Formula & Symmetry & Case & Method & Remark & Result \\
\hline
cubic rhodium aluminide & Pm$\bar{3}$m & Y-on-Rh substitution, element-rich limits at μ$_{i}$ = μ$_{i}$(pure element) or where a vacancy formation energy reaches zero, other compounds neglected & PBEsol on r²SCAN geometries & not checked against measurements; may not be converged with the cell's size & solution energy of Y under Rh-rich conditions, relative to bulk Y 3.85 eV; solution energy of Y under Al-rich conditions, relative to bulk Y 1.92 eV \\
NiSi2 & Fm-3m & Na on Ni's site, rich limits set by the pure elements or spontaneous vacancies, ignoring other compounds & optB86b-vdW on r²SCAN geometries & not checked against measurements & solution energy of Na under Ni-rich conditions, relative to bulk Na 5.65 eV; solution energy of Na under Si-rich conditions, relative to bulk Na 4.66 eV \\
densified glassy SiO$_{2}$ with a single Ir interstitial & - & -1 charge state, Fermi level at the middle of the gap, averaged over supercells using the most stable site in each & r²SCAN+rVV10 on r²SCAN geometries & not checked against measurements; the glass is a bond-switching model & E$_{sol}$ (ref. bulk Ir) 5.59 eV; solution energy relative to a free Ir atom -1.99 eV \\
cubic IrAl & Pm$\bar{3}$m & Mo-on-Al substitution & RPBE on r²SCAN geometries & not checked against measurements & solution energy of Mo relative to bulk Mo and bulk Al 3.40 eV \\